Computed values

With HSE06-D3(BJ) on r2SCAN+rVV10 geometries, we obtain for a parallel bilayer of CdI2-type ZnCl2 on GaS sliding from AbbA BcA to AbbA CaB stacking (stacking written from the bottom layer up, anion sites capitalized, lattice mismatch fully accommodated by strain) (remark: not checked against measurements) a change in the potential step ΔV = V(vacuum above) − V(vacuum below) of 0.8 mV and a switchable vertical polarization in 2D (half the absolute difference in areal dipole density between the two states) of 0.003 pC/m. With HSE06-D3(BJ) on r2SCAN+rVV10 geometries, we obtain for a bilayer of PtSSe (S-Pt-Se from the bottom) on PtSe2 sliding from AbC AcB to AbC BaC stacking (sites lettered from the bottom, anions in capitals, strained to a common lattice) (remark: not checked against measurements) a change in the potential step ΔV = V(vacuum above) − V(vacuum below) of -186.7 mV and a switchable vertical polarization in 2D (half the absolute difference in areal dipole density between the two states) of 0.826 pC/m. With HSE06-D3(BJ) on r2SCAN+rVV10 geometries, we obtain for a parallel AlTe bilayer (GaSe prototype) translating from AbbA BccB to AbbA CaaC stacking (anion positions in capital letters, lowest atomic plane first) (remark: not checked against measurements) a change in the potential step ΔV = V(vacuum above) − V(vacuum below) of 38.2 mV and a switchable vertical polarization in 2D (half the absolute difference in areal dipole density between the two states) of 0.169 pC/m. Calculations on a bilayer of BiTeCl (Te-Bi-Cl from the bottom) sliding from AbC AcB to AbC BaC stacking (anion positions in capital letters, lowest atomic plane first) with HSE06-D3(BJ) on r2SCAN+rVV10 geometries (remark: not checked against measurements) yield a change in the potential step ΔV = V(vacuum above) − V(vacuum below) of 56.8 mV and a switchable vertical polarization in 2D (half the absolute difference in areal dipole density between the two states) of 0.252 pC/m. With HSE06-D3(BJ) on r2SCAN+rVV10 geometries, we obtain for parallel-aligned 2L GaSe under interlayer sliding from AbbA-BccB to AbbA-CaaC stacking (4 GPa pressure applied perpendicular to the layers, first letter is the lowest site, anion sites in capitals) (remark: not checked against measurements) a change in the potential step ΔV = V(vacuum above) − V(vacuum below) of 80.3 mV and a switchable vertical polarization in 2D (half the absolute difference in areal dipole density between the two states) of 0.355 pC/m. With DFT-LDA, we obtain for a bilayer of GaSe-type Ga2SeTe (Se-Ga-Ga-Te from the bottom) on SnSe2 sliding from AbC AccA to AbC BaaB stacking (stacking written from the bottom layer up, anion sites capitalized, lattice mismatch fully accommodated by strain) (remark: not checked against measurements; rough, as the gap is nearly or fully closed) a change in the potential step ΔV = V(vacuum above) − V(vacuum below) of 27.0 mV, a switchable vertical polarization in 2D (half the absolute difference in areal dipole density between the two states) of 0.120 pC/m, an activation energy for interlayer sliding from AbC BaaB stacking of 19.72 meV per unit cell, a sliding barrier per area (out of AbC BaaB stacking) of 1.561 meV/Å², a sliding barrier out of AbC AccA stacking of 19.47 meV per unit cell and a peak interlayer shear stress (out of AbC BaaB stacking) of 392 MPa.